Simulation summary

crystal, space group, case, functional, remark, result
Pt6GeSi2, "P31m, trigonal", +2.25% biaxial strain in the (0001) plane, DFT (PBEsol), doubtful: the cell's symmetry or starting geometry may have kept it from a lower structure, lattice parameter c 3.373 angstrom; crystallographic density Dx 16.23 g/cm3; average nearest-neighbour interatomic distance 2.440 angstrom; shortest Si–neighbor distance in the first coordination shell 2.376 angstrom; largest Si–ligand distance in the first coordination shell 2.376 angstrom; out-of-plane strain normal to (0001) -3.420 %
Al5B2P7, "Imm2, orthorhombic", +3% biaxial strain in the (001) plane, DFT (PBE), -, effective mass of electrons 0.38 m0
Fe2Co3Cu3, P4mm, -, DFT (LDA), doubtful: it includes the strain energy of another functional's geometry, ΔEf 0.16 eV/atom
double perovskite AgCs2AsCl6, -, "+2.4% uniaxial strain along [001], other dimensions held", DFT (PBE), -, strain energy per atom 1.316 meV/atom; applied uniaxial stress (σ > 0 for tension) 0.680 GPa
NiHgZn2, P4/mmm, -, PET-OMat-S (machine-learned potential), -, B0 58 GPa
PbBi2RuO6, Pmm2, -, SevenNet-0 (machine-learned potential), doubtful: it relaxed to a cell whose proportions differ from the given one's by over 8%, cell volume per atom 16.6 Å3/atom
Al2GaInS6, "Cm, monoclinic", -, DFT (PBEsol), -, average first-shell bond length around the S site 2.304 angstrom
2H-barium manganite, "P6_3/mmc, hexagonal", at 3 GPa, DFT (PBEsol), not the ground state, relative volume change -3.016 %